DFT results

1. an interstitial N2 molecule in amorphous Ga-Zn oxide (Ga:Zn = 2:1), Fermi level at the conduction band minimum, against N2 gas: HISS (remark: a learned potential made the glass; not checked against measurements; without dispersion) standard deviation over sites beside voids of the formation energy (charge 0) 0.38 eV